Simulation summary

beta-Si3N4 in P63/m, silver at an interstitial site, charge -2, spin 1/2, about Cs symmetry, nucleus: Si with 4 N at 1.80 to 1.92 Å and 1 Si at 2.37 Å, with the most spin, mean of 2 alike; HSE06 (remark: this charge is never the stable one; the isotropic part lacks core polarization); isotropic ²⁹Si hyperfine coupling a: -148 MHz; axial ²⁹Si hyperfine coupling b (A∥ = a + 2b): -22.5 MHz
zincblende Si0.5Ge0.5, manganese atom occupying a silicon lattice site, an ordered alloy, charge 0, spin 3/2, about C3v symmetry, nucleus: Si with 4 Ge at 2.40 to 2.41 Å, 3.92 Å from the atom with the most spin, mean of 6 alike; HSE06 (remark: may be spin-contaminated; sensitive to the k-mesh; the isotropic part lacks core polarization); isotropic ²⁹Si hyperfine coupling a: -3.87 MHz; axial ²⁹Si hyperfine coupling b (A∥ = a + 2b): 0.76 MHz
Si-I, beryllium at an interstitial site, charge +1, spin 1/2, about D3d symmetry, nucleus: Si with 4 Si at 2.35 to 2.36 Å, 3.56 Å from the atom with the most spin, mean of 2 alike; PBEsol on HSE06 geometries (remark: the isotropic part lacks core polarization); isotropic ²⁹Si hyperfine coupling a: -50.1 MHz; axial ²⁹Si hyperfine coupling b (A∥ = a + 2b): 0.01 MHz
4H-SiC in P63mc, titanium atom occupying a silicon lattice site next to a chlorine atom occupying a carbon lattice site, 4H polytype, charge +2, spin 1/2, on the quasi-cubic site of C and the quasi-cubic site of Si, about Cs symmetry, nucleus: Si with 3 C at 1.82 to 1.83 Å and 1 Cl at 2.28 Å, 3.9 Å from the atom with the most spin, mean of 2 alike; DD-PBE0 on HSE06 geometries (remark: the isotropic part lacks core polarization); isotropic ²⁹Si hyperfine coupling a: -10.4 MHz; axial ²⁹Si hyperfine coupling b (A∥ = a + 2b): -1.21 MHz
Si2N2O in Cmc21, Ni on Si's site, charge -1, spin 3/2, about C1 symmetry, nucleus: Si with 1 O at 1.63 Å and 3 N at 1.69 to 1.73 Å, 3.05 Å from the atom with the most spin; r2SCAN on HSE06 geometries (remark: the isotropic part lacks core polarization); isotropic ²⁹Si hyperfine coupling a: -0.27 MHz; axial ²⁹Si hyperfine coupling b (A∥ = a + 2b): -0.39 MHz
ZrSiO4 in I41/amd, N on O's site, charge +2, spin 1/2, about C1 symmetry, nucleus: Si with 4 O at 1.60 to 1.78 Å, 2.58 Å from the atom with the most spin; HSE06 (remark: a lower, rearranged state exists; the isotropic part lacks core polarization); isotropic ²⁹Si hyperfine coupling a: -24.2 MHz; axial ²⁹Si hyperfine coupling b (A∥ = a + 2b): -3.56 MHz
α-quartz SiO2 in P3221, sodium at an interstitial site next to a carbon atom occupying an oxygen lattice site, charge 0, spin 1/2, about C1 symmetry, nucleus: Si with 3 O at 1.61 to 1.62 Å and 1 C at 1.82 Å, 1.82 Å from the atom with the most spin; HSE06 (remark: the isotropic part lacks core polarization); isotropic ²⁹Si hyperfine coupling a: 45.1 MHz; axial ²⁹Si hyperfine coupling b (A∥ = a + 2b): -1.24 MHz
hafnon (HfSiO4), titanium atom occupying a hafnium lattice site next to a fluorine atom occupying an oxygen lattice site, charge -1, spin 1, about Cs symmetry, nucleus: Si with 4 O at 1.61 to 1.64 Å, 3.61 Å from the atom with the most spin; PBEsol on HSE06 geometries (remark: the isotropic part lacks core polarization); isotropic ²⁹Si hyperfine coupling a: -4.68 MHz; axial ²⁹Si hyperfine coupling b (A∥ = a + 2b): -0.24 MHz